Simulation summary

Compound & Space group & Case & Theory & Remark & Result \\
\hline
YScAu2Ga2 & P-3m1 & on the lattice of YScCu2Ga2 & HSE & - & computed E_gap 0.0 eV \\
CaMgAu2Ga & I-4m2 & - & GGA-PBEsol & - & heat of formation -0.6 eV atom⁻¹ \\
2H delafossite AgAlO2 & - & - & r²SCAN+D3(BJ) & - & static dielectric constant κ 10 \\
orthorhombic CeZn2GaAl & Imm2 & - & r²SCAN & - & lowest optical phonon frequency at Γ (imaginary shown as negative) 88.03 1/cm \\
hexagonal LiICl2 & P63/mmc & - & GAM & doubtful & static dielectric constant κ 48 \\
orthorhombic BaCaIrAgN & Imma & +1% biaxial strain in the (001) plane & HISS+SOC & - & D(E) averaged from about 0.2 eV below to about 0.2 eV above EF 0.396 states/eV per atom; energy difference ΔE with respect to the unstrained lattice 2.779 meV/atom; average of the two in-plane principal stresses (tension taken as positive) 2.000 GPa \\
HfMoC2 & R3m & - & HSE & - & heat of formation -0.5 eV atom⁻¹ \\
cubic TlPN2 & Fd-3m & - & HSE & without LO-TO splitting & maximum zone-center phonon frequency (no LO-TO splitting) 1296 1/cm \\